Simulation summary

When LiPd2Cu9 [P-3m1] is calculated with HISS, the mean density of states in a window of roughly ±0.4 eV centred on EF is 0.198 states/eV per atom.
When Sc6Si2GeSe3 [C2/m] is calculated with r2SCAN, the mean density of states in a window of roughly ±0.4 eV centred on EF is 0.224 states/eV per atom, the highest zone-center phonon frequency of the computed cell is 339.3 cm-1 and the ΔE_mix vs. R-3m Sc2GeSe and R-3m Sc2SiSe is 0.005 meV per atom.
We ran mBEEF on In3N2P [P3m1] (under uniaxial strain of +1% in the [11-20] direction) and found that its mean density of states in a window of roughly ±0.4 eV centred on EF is 0.062 states/eV per atom.
When TaNb3S8 [C2/m] is calculated with r2SCAN+D3(BJ), the mean density of states in a window of roughly ±0.4 eV centred on EF is 0.504 states/eV per atom.
We ran TASK on HgSnBi2 [I-42d] and found that its mean density of states in a window of roughly ±0.4 eV centred on EF is 0.144 states/eV per atom.
When Mo6SnGe [Pm-3] is calculated with HSE06, the mean density of states in a window of roughly ±0.4 eV centred on EF is 0.392 states/eV per atom.
When Sr3FeO [Pm-3m] is calculated with PBEsol, the mean density of states in a window of roughly ±0.4 eV centred on EF is 1.324 states/eV per atom, the spin polarization near the Fermi level is -60.04 % and the largest atomic spin magnetic moment is 2.946 μB.
When CoPtSi4 [P4/mmm] is calculated with PBEsol (remark: doubtful), the mean density of states in a window of roughly ±0.4 eV centred on EF is 0.253 states/eV per atom.
When Ag3Cu2 [C2/m] is calculated with rev-vdW-DF2, the mean density of states in a window of roughly ±0.4 eV centred on EF is 0.279 states/eV per atom.
We ran PBEsol on TaAgPd [Ama2] and found that its mean density of states in a window of roughly ±0.4 eV centred on EF is 0.522 states/eV per atom, its Voigt–Reuss–Hill shear modulus is 68.05 GPa, its isotropic Young's modulus in the Voigt–Reuss–Hill (VRH) scheme is 183.6 GPa, its highest zone-center phonon frequency of the computed cell is 203.0 cm-1, its ΔE_mix vs. Cmcm TaPd2 and Cmcm TaAg2 is -30.01 meV per atom and its polycrystalline Poisson's ratio ν (Hill average) is 0.349.
When Sr7CaAs4 [R3m] is calculated with HSE06, the mean density of states in a window of roughly ±0.4 eV centred on EF is 0.424 states/eV per atom.
We ran HISS on In2PSb [C2/m] and found that its mean density of states in a window of roughly ±0.4 eV centred on EF is 0.351 states/eV per atom.